Simulation summary

Within PBE, TiSnS4 in #74 (+1.5% biaxial strain in the (100) plane) is found to have a calculated energy gap of 0.00 eV.

Within PBEsol, Rb3Ge3Br2ClI6 in Cm is found to have a calculated energy gap of 0.51 eV.